DFT results

Q: What does harmonic transition-state theory on r2SCAN+rVV10//rev-vdW-DF2 give for the dissociation of adsorbed SiHF2 into adsorbed SiHF and F on the Co/Si-terminated CoSi(100) surface (remark: the same calculation in rev-vdW-DF2 missed its lab check on barriers; the slab's lower magnetic state isn't used)?
A: The log10 of the forward rate constant in s⁻¹ (200 °C) is 5.2, the log10 of the forward rate constant in s⁻¹ (300 °C) is 6.5, the log10 of the forward rate constant in s⁻¹ (400 °C) is 7.5 and the log10 of the backward rate constant in s⁻¹ (300 °C, per site at unit coverages) is 11.2.

Task: estimate the transition-state theory on RPBE with r2SCAN+rVV10's prefactor result for a single adatom of W on Ta(110) with one quarter of its top-layer sites taken by Al (remark: not checked against measurements; the added element's arrangement is assumed).
Answer: rate per path of hopping in the easiest direction (25 °C) 3.6e-12 s⁻¹, rate per path of hopping in the easiest direction (100 °C) 2.4e-07 s⁻¹, rate per path of hopping in the easiest direction (250 °C) 0.078 s⁻¹ and rate per path of hopping in the easiest direction (400 °C) 88 s⁻¹

Q: What does ωB97M(2)//PBE0-D3(BJ) give for the gas-phase reaction SnBr3 → SnBr2 + Br?
A: The bond dissociation enthalpy at 298 K is 137.0 kJ/mol.

Task: estimate the r2SCAN+rVV10 result for CO on rutile SnO2(110) with a fluorinated surface of 4.7 terminal and 4.7 bridging F per nm² (not dissociated, surface concentration 0.78E14 cm-2).
Answer: deformation energy of the surface 0.01 eV, deformation energy of the adsorbate 0.00 eV, interaction energy of the deformed adsorbate and surface -0.23 eV, nonlocal dispersion term of the adsorption energy -0.10 eV, zero-point energy change on adsorption 0.03 eV and highest harmonic wavenumber of the adsorbate 2214 cm-1